Within SCAN, Ti₂CaPbO₆ (space group I4̄2m) (constrained to the PbCaHf₂O₆ lattice) (remark: doubtful) is found to have a CBM effective mass of 0.89 m₀. Al₂CuRh (space group P4/mmm) (-1% (001) biaxial strain) was studied in WC, where its electronic density of states near the Fermi level (within about 0.2 eV) equals 0.287 states/eV per atom and its mean magnitude of the group velocity on the Fermi surface equals 7.404 10⁵ m/s.